Simulation summary

compound, system, theory, remark, "log10 kb (s⁻¹ per site, unit coverages) at 300 °C"
CH3CH2OH(a) → CH2CH2OH(a) + H(a) on the Ir(111) surface with a preadsorbed chlorine density of 7.8 atoms/nm², surface cell area 1.03 nm², harmonic transition-state theory on RPBE//rev-vdW-DF2, "the layer rearranges into a higher form than its reference, and a lower one may exist; the barrier may be too high, as the path starts above the reactants' lowest state; the search may have missed a lower arrangement of the layer", 9.5